Computed values

Within GGA-PBEsol, TiVGe2Si2 in F222 is found to have a polycrystalline longitudinal sound velocity of 7.170 km s⁻¹, a speed of sound (shear waves, polycrystal) of 4.404 km s⁻¹ and a θD from the mean sound velocity of 601.1 K.
Within GGA-PBEsol, Sr4Au4In3Ag in P1 is found to have a polycrystalline longitudinal sound velocity of 2.928 km s⁻¹, a speed of sound (shear waves, polycrystal) of 1.329 km s⁻¹ and a θD from the mean sound velocity of 151.6 K.